Crystal & System & Theory & Remark & Dissociation energy D_0 [eV] \\
\hline
gas-phase fragmentation of the NiF2⁻ anion to F⁻ and neutral NiF & - & ωB97M-V//ωB97X-D3(BJ) & not checked against measurements & 3.90 \\
the gas-phase dissociation SnBr4⁻ → SnBr3 + Br⁻ & - & ωB97M-V//ωB97X-D3(BJ) & not checked against measurements & 2.21 \\
gas-phase dissociation In(dmp)⁺ → In⁺ + dmp & dmp: 3-dimethylaminopropyl & ωB97M-V//ωB97X-D3(BJ) & not checked against measurements & 1.89 \\
gas-phase O2CH elimination from Ni(O2CH)⁺ leaving bare Ni⁺ & - & ωB97M-V//ωB97X-D3(BJ) & not checked against measurements & 3.40 \\